Computed values

| Formula | Symmetry | Method | Electron effective mass [m_e] |
|---|---|---|---|
| Sr2Sn | Fm-3m | DFT (PBEsol) | 0.49 |
| RbKAgAs | P21/m | r2SCAN+rVV10 | 0.45 |